First-principles data

LDA gives Al-site Co in the Σ5 (210)/[001] symmetric tilt GB of NiAl with the CsCl structure (with 2.73 solute atoms per square nanometre) (remark: the functionals differ on the solute's moment) a Co solute magnetic moment of 0.67 Bohr magnetons.